Simulation summary

When the Ru(0001) surface carrying 23.8 adsorbed hydrogen atoms per nm², with no termination before adsorption (0.76 nm² surface cell) is calculated with r2SCAN+rVV10 (remark: from a provisional projection), the ⟨ICOHP⟩ of intact Ru–Ru back bonds, before modification, surface Ru sites taking up 3 added H is -1.57 eV and the average back-bond ICOHP to Ru after surface modification (unbroken bonds, surface Ru with 3 added H) is -1.40 eV.